Computed values

H/Si(100)-(2×1) (1 ML, one H per dimer atom), Cl atom (bonded to Nb; Cl-Nb 2.33 Å; one of 4 alike) of intact adsorbed NbCl5, coverage 0.85 per nm² by r2SCAN on r2SCAN+rVV10 geometries (remark: less sure, as electrons probably drifted into a level that the hole pulls down) -> QTAIM charge of Cl in the presence of the core hole, including the hole's charge 0.07 e, increase in the adsorbate's Bader electron population with the core hole (an overestimate of the charge transfer) 0.17